Calculations on a (10$\bar{1}$0)-oriented film of Al1 Ta1 Ti1 (~8 Å thick, outermost Al replaced by Cd) with GGA-PBEsol yield a work function of 3.85 eV.
With HISS, we obtain for a (0001)-oriented surface of Pd3 V1 [#194] (8.8 Å thick layer) (remark: doubtful: the cells may be in different spin or electronic states, so their differences needn't come from the stated change) a work function of 4.64 eV.